Q: What does DFT (r2SCAN) give for an O atom (bonded to 3 In and 1 Ga; 1.85 Å from the defect) at interstitial H (charge -1; as a hydroxyl; nearest metals Ga at 2.4 Å, Ga at 2.5 Å, In at 2.6 Å, In at 2.7 Å and Zn at 3.2 Å) in amorphous In-Ga-Zn oxide (In:Ga:Zn = 3:1:2) (remark: such values missed their lab check; a learned potential made the glass; it may ionize in a larger cell; metals trap two of the electrons, and in HSE06 such forms are almost never as stable as charge +1)?
A: The C_Q(¹⁷O) is 2.47 MHz and the quadrupolar asymmetry parameter η_Q is 0.70.

Q: What does DFT (r2SCAN) give for a Zn atom (bonded to 4 O; 3.98 Å from the defect) at interstitial H (charge -1; as H on metal; nearest metals Zn at 1.7 Å, Zn at 1.7 Å, Zn at 2.8 Å, Zn at 3.1 Å and Ga at 3.2 Å) in amorphous oxide of Ga and Zn in the atomic ratio 1:1 (remark: such values missed their lab check; a learned potential made the glass; usually not the lowest form at this charge; the sign means little, as η is near 1)?
A: The C_Q(⁶⁷Zn) is 17.9 MHz and the quadrupolar asymmetry parameter η_Q is 0.93.

Q: What does binary-encounter-Bethe (BEB) theory on G0W0 levels//ωB97X-D3(BJ) give for gaseous SnH2(CF3) (name: dihydrido(trifluoromethyl)tin) (remark: this method missed its lab check)?
A: The maximum of the total ionization cross section σ_ion(E) for electron collisions is 9.53 Å².

Task: estimate the RPBE result for H interstitial at the coincidence-site-lattice interface between RuAl(110) and O-terminated α-SiO2(0001) (quartz) (1.26 nm² of interface per solute atom, surface cell ratio 10:6, relative rotation 0°, residual SiO2 strain 1.1% / -1%) (remark: not checked against measurements; an idealized interface, with no sites tried inside the SiO2; the partner has distorted; the host has moments that may be an artifact; the interface was relaxed in a higher electronic state).
Answer: segregation energy at the most stable site, relative to an interstitial site in bulk RuAl (negative = favourable) -1.04 eV

Q: What does HSE06 on r2SCAN geometries give for an O atom (bonded to 2 In and 1 Zn; 3.87 Å from the defect) at interstitial H (charge -1; as H on metal; nearest metals Zn at 1.8 Å, In at 1.9 Å, Ga at 2.6 Å, Ga at 3.0 Å and In at 3.0 Å) in amorphous 3:2:1 indium-gallium-zinc oxide (remark: such values missed their lab check; a learned potential made the glass; usually not the lowest form at this charge; the sign means little, as η is near 1)?
A: The C_Q(¹⁷O) is -4.12 MHz.

Q: What does DFT (r2SCAN) give for interfacial In at coincident Mo(110)/Ru(0001) (1 solute per 1.05 nm², 15:16 surface unit cell match, twist angle 24.7°, Ru strain 3% and 0.9%) (remark: this method missed its lab check; an idealized interface, with no sites tried inside the Ru)?
A: The free-surface minus interface segregation energy per solute atom (Rice-Wang, negative = embrittling), with the solute on the Mo fracture surface is -1.71 eV and the ΔW_sep (solute on the Mo fracture surface) is -0.26 J/m2.

Q: What does r2SCAN+rVV10 give for the band of the symmetric Mo-N stretch of N bonded to two C and two Mo (mixed with the motion of the slab's own bonds; one mode per cell) at the reacting site before the step NMe2* → MeN=CH2* + H* (earlier: NMe2 is adsorbed alone) on clean (110) surface of molybdenum (cell covering 1.1 square nanometres) (remark: such values missed their lab check in r2SCAN+rVV10)?
A: The harmonic wavenumber is 317 1/cm and the ω_harm (D in place of H) is 293 1/cm.

Q: What does ωB97X-D3(BJ) give for the transition state for the gas-phase protolysis reaction Ta(CH3)3Cl2 + HI → Ta(CH3)3ClI + HCl (singlet PES)?
A: The modulus of the imaginary frequency ω‡ is 333 1/cm and the total Hirshfeld charge of the reactant 1 fragment is -0.03 e.

Q: What does r2SCAN + T-matrix give for C replacing O in MgO (space group Fm-3m) (charge state 0, 2 unpaired spins) (remark: not checked against measurements; leaves out scattering by the defect's spin or reorientation; the change in the bonds probably reaches beyond the atoms calculated)?
A: The lowest resonance frequency of phonon scattering from scattering phase shifts, sharp and broad resonances alike is 14 THz.

Q: What does DFT (r2SCAN) give for a Ga atom (bonded to 5 O at 1.84 to 2.11 Å) in amorphous oxide of In and Ga in the atomic ratio 2:1 (pristine structure from quench run 5) (remark: such values missed their lab check; a learned potential made the glass)?
A: The ⁷¹Ga QCC (C_Q) is 17.8 MHz and the quadrupolar asymmetry parameter η_Q is 0.53.

Task: estimate the DFT (PBEsol) result for wurtzite BeO with Zn on 50% of the cation sites (stress-free, one quasi-random Be24Zn24O48 cell, uniform polarization reversal through the layered hexagonal structure).
Answer: c-axis spontaneous polarization, half the polarization change on switching 101.0 μC/cm2

Task: estimate the hybrid DFT (HSE06) result for Sr replacing B in Al7BN8 (space group Cm) (ordered alloy).
Answer: shortest Sr–N bond length, q = +1 2.33 Å, off-center displacement of Sr (charge state +1) 0.18 Å, shortest Sr–N bond length, q = 0 2.34 Å, off-center displacement of Sr (charge state 0) 0.10 Å, shortest Sr–N bond length, q = -1 2.35 Å and off-center displacement of Sr (charge state -1) 0.14 Å

Q: What does r2SCAN molecular dynamics give for one impact of a neutral 50 eV Ar atom on bare Cu(111) (incident at 30° from the normal, on a line that passes 0.44 Å from Cu at the top and 1.77 Å from Cu at the top, slab at 0 K, at the moment of the greatest force on the projectile) (remark: one trajectory, not a mean)?
A: The instantaneous force on the projectile is 117.0 eV/Å, the nearest-neighbour projectile–Cu separation d_NN is 1.26 Å, the vertical distance of the projectile below the host's top atom (negative above it) is -1.15 Å and the kinetic energy (KE) of the impinging particle is 15.40 eV.

Task: estimate the hybrid DFT (HSE06) result for Hf on Al's site next to interstitial O in α-Al2O3 (space group R-3c) (charge +2, spin 1/2, about C1 symmetry, nucleus: O with 4 Al at 1.88 to 2.08 Å and 1 O at 2.16 Å, 2.16 Å from the atom with the most spin).
Answer: ¹⁷O A-tensor eigenvalue of smallest magnitude 1.23 MHz, intermediate-magnitude principal value of the ¹⁷O hyperfine tensor 1.69 MHz, largest-magnitude principal value of the ¹⁷O hyperfine tensor -124 MHz and core-polarization contribution to the ¹⁷O isotropic hyperfine coupling constant 35.1 MHz

Task: estimate the r2SCAN+rVV10 on rescaled rev-vdW-DF2 geometries result for outward O diffusion at ZrSi2(021) (Si-terminated) (axes c < a < b, 1.6 O atoms/nm², from the most stable site within 2.58 Å below the surface to the most stable surface site) (remark: not checked against measurements; a lower route may have been missed).
Answer: overall activation barrier E_a (not ZPE-corrected) 0.97 eV

Task: estimate the DFT (r2SCAN) result for an extra Ar atom in amorphous Ti35Al15N50 (in one cell, at the highest saddle of the easiest endless path, with nearby atoms Ti 2.20, Al 2.32, Ti 2.33, N 2.41 Å away, without zero-point energy) (remark: not checked against measurements; for H in metallic glasses such barriers are mostly above the measured ones; a learned potential made the glass).
Answer: activation energy of permeability per atom relative to Ar gas 7.76 eV